Calculated properties

Calculations on a sheet of Nb2WS4Se2 (space group Cm) (1 layer) with rVV10 (remark: doubtful) yield a work function of 6.01 eV.
With HSE, we obtain for a neutral S vacancy (site 2 of 2) in Pb5S4Te (space group Immm) (30-atom cell, from the pure elements) (remark: doubtful: it includes the strain energy of another functional's geometry) a defect formation energy of 2.33 eV.
Calculations on a neutral Ni vacancy (site 1 of 2) in FePtPdNi (space group Amm2) (32-atom cell) with BEEF-vdW yield a density of states within about 0.4 eV of the Fermi level of 0.914 states/eV per atom, a spin polarisation near the Fermi level of -55.86 %, a net spin moment of the cell of 35.55 μB and a largest spin moment on one atom of 3.159 μB.
Calculations on Pt2CuIn4 (space group R-3m) with r²SCAN yield a density of states within about 0.4 eV of the Fermi level of 0.423 states/eV per atom.
Calculations on Ge on the Bi site (GeBi) (next to 6 Hf) in Hf₃TiBi₂P₂ (space group #156) (1 in every 8 substituted) with MGGAC yield a density of states within about 0.4 eV of the Fermi level of 0.387 states/eV per atom.
With MACE-MPA-0 (machine-learned potential), we obtain for CoCrAs₂ (space group #31) a shear modulus (Hill average) of 69.95 GPa, a Young's modulus (Hill average) of 174.1 GPa, a Poisson's ratio (Hill average) of 0.244, a longitudinal speed of sound in a polycrystal of 5.252 km/s, a transverse speed of sound in a polycrystal of 3.055 km/s and an elastic Debye temperature of 414.4 K.
Calculations on Sn3Ge3Si4 (space group Imm2) with DFT-LDA yield a calculated band gap of 0.00 eV.
With HSE, we obtain for ScIn₃GaN₅ (space group #160) a calculated band gap of 1.42 eV.
Calculations on Si6CSn4Ge (space group P1) with r²SCAN yield a lattice constant a of 5.636 Å, a lattice constant b of 6.892 Å and a lattice constant c of 8.016 Å.
Calculations on Si on the Ge site (SiGe) in Sc₄Ru₇Ge₆ (space group #229) (1 in every 12 substituted) with r²SCAN yield a substitution energy of -0.40 eV.
Calculations on Ta on the Mg site (TaMg) (site 2 of 2) in beta-magnesium molybdate (space group #12) (1 in every 4 substituted) with BLYP (remark: doubtful: the moment doesn't fit the electron count, so bands are partly filled on this k-mesh) yield a net spin moment of the cell of 1.964 μB and a largest spin moment on one atom of 0.615 μB.
With HSE, we obtain for K on the Sr site (KSr) (12-fold site) in n = 2 Ruddlesden–Popper Sr₃Ti₂O₇ (1 in every 6 substituted) (remark: doubtful: it includes the strain energy of another functional's geometry) a substitution energy of 5.50 eV.
With GGA-PBEsol, we obtain for Ni₂AuIn (space group #119) a bulk modulus of 168 GPa.
Calculations on the (001) facet of MgV₄S₈ (space group #216) (slab thickness = 4.9 Å) with HLE16 yield a calculated band gap of 0.00 eV.
Calculations on Mg₅Sn₂ (space group #72) with GGA-PBEsol yield an elastic Debye temperature of 212.7 K.
Calculations on MoRh₃Zn₂ (space group #123) with r2SCAN+SOC yield an energy of formation of -0.36 eV per atom.